We ran r²SCAN with HSE06's shift on amorphous Sb27Ge5Te56S12 (remark: a learned potential made the glass; this method failed a lab check: Tauc gap, between like materials) and found that its calculated optical band gap (Tauc) is 0.770 eV.
When amorphous Sb41Se59 is calculated with r²SCAN with HSE06's shift (remark: a learned potential made the glass; this method failed a lab check: Tauc gap, between like materials), the calculated optical band gap (Tauc) is 1.351 eV.
When a-Ge22Si25Sb22Te31 is calculated with r²SCAN with HSE06's shift (remark: a learned potential made the glass; this method failed a lab check: Tauc gap, between like materials), the calculated optical band gap (Tauc) is 0.503 eV.
When a-Ge31Si26Te21Se22 is calculated with r²SCAN with HSE06's shift (remark: a learned potential made the glass; this method failed a lab check: Tauc gap, between like materials), the calculated optical band gap (Tauc) is 0.934 eV.
We ran r²SCAN with HSE06's shift on a-Ge38Te30S32 (remark: a learned potential made the glass; this method failed a lab check: Tauc gap, between like materials) and found that its calculated optical band gap (Tauc) is 0.906 eV.
We ran r²SCAN with HSE06's shift on a-Ge28As27Te26S19 (remark: a learned potential made the glass; this method failed a lab check: Tauc gap, between like materials) and found that its calculated optical band gap (Tauc) is 0.761 eV.
We ran r²SCAN with HSE06's shift on amorphous Ge20Si13Te67 (remark: a learned potential made the glass; this method failed a lab check: Tauc gap, between like materials) and found that its calculated optical band gap (Tauc) is 0.735 eV.
When a-Ge27Sb34Se39 is calculated with r²SCAN with HSE06's shift (remark: a learned potential made the glass; this method failed a lab check: Tauc gap, between like materials), the calculated optical band gap (Tauc) is 0.517 eV.
We ran r²SCAN with HSE06's shift on amorphous 68.4SiO2·31.6Al2O3 (remark: a learned potential made the glass) and found that its calculated optical band gap (Tauc) is 6.229 eV and its RI at 633 nm is 1.548.
We ran r²SCAN with HSE06's shift on a-Ge31Se69 (remark: a learned potential made the glass; this method failed a lab check: Tauc gap, between like materials) and found that its calculated optical band gap (Tauc) is 1.560 eV.
When amorphous 66.7HfO2·33.3La2O3 is calculated with r²SCAN with HSE06's shift (remark: a learned potential made the glass), the calculated optical band gap (Tauc) is 5.408 eV and the RI at 633 nm is 2.064.
When amorphous 78.4HfO2·18.6ZrO2·3.1Y2O3 is calculated with r²SCAN with HSE06's shift (remark: a learned potential made the glass), the calculated optical band gap (Tauc) is 5.274 eV and the RI at 633 nm is 2.122.
When amorphous Ta55W34Ge11 oxide is calculated with r²SCAN with HSE06's shift (remark: a learned potential made the glass), the calculated optical band gap (Tauc) is 4.285 eV and the RI at 633 nm is 1.897.
We ran r²SCAN with HSE06's shift on a-Ge16As6Sb10S68 (remark: a learned potential made the glass; this method failed a lab check: Tauc gap, between like materials) and found that its calculated optical band gap (Tauc) is 2.387 eV.
When amorphous 72SnO2·20.4WO3·7.5Ga2O3 is calculated with r²SCAN with HSE06's shift (remark: a learned potential made the glass), the calculated optical band gap (Tauc) is 3.217 eV and the RI at 633 nm is 2.038.
We ran r²SCAN with HSE06's shift on amorphous 63.9Al2O3·36.1SrO (remark: a learned potential made the glass) and found that its calculated optical band gap (Tauc) is 5.322 eV and its RI at 633 nm is 1.678.
When amorphous 94.7HfO2·5.3Al2O3 is calculated with r²SCAN with HSE06's shift (remark: a learned potential made the glass), the calculated optical band gap (Tauc) is 5.452 eV and the RI at 633 nm is 2.059.
We ran r²SCAN with HSE06's shift on a-Si0.52Al0.48O1.369N0.261 (remark: a learned potential made the glass) and found that its calculated optical band gap (Tauc) is 5.807 eV and its RI at 633 nm is 1.667.
We ran r²SCAN with HSE06's shift on amorphous 72ZrO2·28ZnO (remark: a learned potential made the glass) and found that its calculated optical band gap (Tauc) is 5.120 eV and its RI at 633 nm is 2.142.
When amorphous Ta75La19Zn6 oxide is calculated with r²SCAN with HSE06's shift (remark: a learned potential made the glass), the calculated optical band gap (Tauc) is 4.834 eV and the RI at 633 nm is 2.065.
We ran r²SCAN with HSE06's shift on a-Ge14Sb5Te81 (remark: a learned potential made the glass; this method failed a lab check: Tauc gap, between like materials) and found that its calculated optical band gap (Tauc) is 0.638 eV.
We ran r²SCAN with HSE06's shift on amorphous Y81Ti19 oxide (remark: a learned potential made the glass) and found that its calculated optical band gap (Tauc) is 4.755 eV and its RI at 633 nm is 2.047.
We ran r²SCAN with HSE06's shift on amorphous Ge29Se71 (remark: a learned potential made the glass; this method failed a lab check: Tauc gap, between like materials) and found that its calculated optical band gap (Tauc) is 1.691 eV.
When amorphous Hf85Al15 oxide is calculated with r²SCAN with HSE06's shift (remark: a learned potential made the glass), the calculated optical band gap (Tauc) is 5.530 eV and the RI at 633 nm is 2.042.